Calculated properties

HSEsol run on MgIn2 (space group Cm), (010) surface, 5.0 Å film (remark: doubtful) finished: average DOS within approximately ±0.2 eV of the Fermi level = 0.285 states/eV per atom
HSE12 run on Ta2Nb2CN3 (11-20) (space group No. 164), 7.7 Å thick layer finished: calculated E_gap = 0.0 eV
TASK run on InAlSe2 (001) (space group No. 15), 9.8 Å thick layer finished: E_vac − E_CBM = 2.9 eV
TASK run on Fe3Pt2Ni5 (space group P2/m) finished: average DOS within approximately ±0.4 eV of the Fermi level = 0.740 states/eV per atom, spin polarisation near the Fermi level = -60.59 %, highest spin moment of any atom = 3.199 μB
DFT-r2SCAN run on HfZr3Si8 (space group No. 8) finished: Hf–neighbour distance averaged over the 10 closest atoms = 2.797 angstrom, Zr–neighbour distance averaged over the 10 closest atoms = 2.809 angstrom
DFT-HSE06 run on hexagonal-diamond Ge (space group P63/mmc), C substituting for Ge, 1 in 48 finished: calculated largest energy gap near the Fermi level = 0.252 eV, calculated energy separation between the highest filled and lowest empty states = 0.252 eV
DFT-HSE06 run on Cs2AgCoI2Cl4 (space group C2/m) finished: effective mass of electrons = 2.10 m0
r2SCAN+D3(BJ)-ATM run on BaBi2Al2O7 (space group No. 155), Ge_Bi center, 1 out of 8 finished: energy of substitution = -0.2 eV
vdW-DF3-opt2 run on InAlBP3 (space group Pmn21), (110) surface, 10.5 Å film finished: valence band maximum below the vacuum level = 5.1 eV
DFT-PBEsol run on YSi2 (space group P6/mmm), Gd substituting for Y, 1 in 8 finished: energy of substitution = -0.2 eV
BLYP run on VWCo2Ge2 (space group No. 31) finished: average DOS within approximately ±0.4 eV of the Fermi level = 0.791 states/eV per atom
DFT-r2SCAN run on Nb3W6TaMo2 (space group No. 71) finished: E_f = -0.1 eV per atom
DFT-PBEsol run on TiAlTa2C4 (space group No. 10), neutral Ta_Ti center, calculated in a cell of 32 atoms finished: average DOS within approximately ±0.4 eV of the Fermi level = 0.249 states/eV per atom
DFT-HSE06 run on AgCuHgGeS4 (space group I-4), As substituting for S, 1 in 16 (remark: doubtful: it includes the strain energy of another functional's geometry) finished: energy of substitution = 1.5 eV
PET-MAD-S 1.6 (machine-learned potential) run on Ba6GaBi2 (space group No. 189) finished: K0 = 22 GPa
DFT-HSE06 run on AuAgIn (space group No. 107) (remark: doubtful: it includes the strain energy of another functional's geometry) finished: E_f = -0.1 eV per atom
DFT-r2SCAN run on Ba2LaTaO6 (space group No. 148), Hf_Ba center, 1 out of 8 finished: a = 6.140 angstrom, unit-cell edge length c = 14.54 angstrom, average of the 3 shortest interatomic distances from the doping site = 2.183 angstrom, relative change in volume per atom = -2.275 %
DFT-r2SCAN run on Y2Pt3Pd3 (space group No. 47) finished: a = 4.058 angstrom, b-axis length = 4.091 angstrom, unit-cell edge length c = 8.279 angstrom
DFT-HSE06 run on Ta5GaB2 (space group No. 69), N_B center, 1 out of 8 (remark: doubtful: it includes the strain energy of another functional's geometry) finished: energy of substitution = 0.9 eV
PBEsol+SOC run on MoInO4 (space group P21/c) finished: highest spin moment of any atom = 0.815 μB, largest orbital moment magnitude on any atom = 0.039 μB
optB86b-vdW run on full-Heusler HfNi2Sn (110) (space group No. 225), 11.0 Å thick layer finished: average DOS within approximately ±0.2 eV of the Fermi level = 0.726 states/eV per atom
DFT (LDA) run on W4STe7 (space group No. 156), I_Te center (site 1 of 7), 1 out of 28 (remark: doubtful: it includes the strain energy of another functional's geometry) finished: energy of substitution = 0.4 eV
DFT-r2SCAN run on gadolinium monosilicide, (010) film, ~8 Å thick, outermost Gd replaced by La finished: total magnetic moment per atom = 2.0 μB per atom
vdW-DF2 run on Mn2CoAl3 (space group P4/mmm), neutral Mn-on-Al antisite (12-fold site), 24-atom cell finished: average DOS within approximately ±0.4 eV of the Fermi level = 0.648 states/eV per atom, spin polarisation near the Fermi level = -10.24 %, M_tot per cell = 18.93 μB, highest spin moment of any atom = 2.244 μB